Simulation summary

* calcium yttrium oxide Ca₂Y₂O₅ (#166): r²SCAN net moment 0.0 μB/atom
* Cr₂AlC MAX phase (#194): GGA-PBEsol net moment 0.0 μB/atom
* magnesium tantalum oxide MgTaO (#164): r²SCAN net moment 0.0 μB/atom
* copper vanadium oxide Cu₂VO₃ (#12): r2SCAN+U (remark: the magnetic order is undecided) net moment 0.0 μB/atom
* Cu₄(SO₄)Te (#14): r2SCAN+rVV10 (remark: the magnetic order is undecided) net moment 0.0 μB/atom
* Cr2GaGe (I4/mcm): r²SCAN net moment 0.0 μB/atom
* lithium cadmium indium telluride LiCd₂InTe₄ (#82): HSE net moment 0.0 μB/atom
* scandium boride ScB (#62): r²SCAN net moment 0.0 μB/atom
* AgCuSb2Te2S2 (Pmn21): vdW-DF3-opt2 net moment 0.0 μB/atom
* hafnium titanium selenide HfTiSe₃ (#160): r2SCAN+rVV10 (remark: the magnetic order is undecided) net moment 0.3 μB/atom
* Li2FeP4O12 (Pc): r2SCAN+U (remark: the magnetic order is undecided) net moment 0.0 μB/atom
* molybdenum gallium boride MoGaB (#65): r²SCAN net moment 0.0 μB/atom
* intermetallic CsAg (#221): r²SCAN net moment 0.0 μB/atom
* Fe₂SeS₂ (#2): r2SCAN+rVV10 net moment 0.1 μB/atom
* nickel vanadium oxide Ni₃VO₅ (#2): r2SCAN+U net moment 0.1 μB/atom
* Zr₂TiMo₄CrN₃ (#123): r²SCAN (remark: the magnetic order is undecided) net moment 0.0 μB/atom
* manganese iron silicide Mn₅Fe₅Si₆ (#38): r²SCAN net moment 1.5 μB/atom
* scandium magnesium titanium antimonide ScMg₃TiSb₄ (#11): r2SCAN+rVV10 net moment 0.0 μB/atom
* KCr3Si2O9 (P63/mmc): r²SCAN net moment 0.0 μB/atom
* HgInSbTe (#65): r2SCAN+rVV10 net moment 0.0 μB/atom
* lanthanum titanium arsenide LaTiAs₂ (#62): r2SCAN+rVV10 net moment 0.0 μB/atom
* Co2O2(TeO3) (C2/c): r2SCAN+rVV10 net moment 0.0 μB/atom
* nickel iron oxide NiFe₂O₄ (#12): r2SCANh net moment 0.3 μB/atom; vs experiment: NiFe2O4 (inverse spinel, Fd-3m): saturation moment per atom 0.329 μB (extrapolated to 0 K)
* Al₂GeSb₂ (#156): r2SCAN+rVV10 net moment 0.0 μB/atom